When a surface Hf atom (bonded to 6 O, and to N of the adsorbate; 1.5 Å below the adsorbate-free surface's top heavy atom; one of 2 alike) beside the adsorbed product of the step O-Hf(NEtMe)3* + O → O-Hf(NEtMe)2(NMeCHMe)* + OH (earlier: Hf(NEtMe)4 binds at O-H and loses NEtMe as HNEtMe) on hydroxylated (-111) surface of monoclinic HfO2 with 2.3 terminal and 2.3 bridging OH groups per nm² (coverage 0.76 per nm²) is calculated with r²SCAN ΔSCF on r²SCAN+rVV10 geometries (remark: its lab check passed, but had no case like this; its calibration, in a metal, may not carry over; the product may have lower forms; less sure, as electrons probably drifted into a level that the hole pulls down; less sure for a transition metal in a compound), the binding energy Eb of the hafnium 4f7/2 level with respect to the vacuum level of the surface without adsorbates (calibrated to one measured line) is 21.16 eV.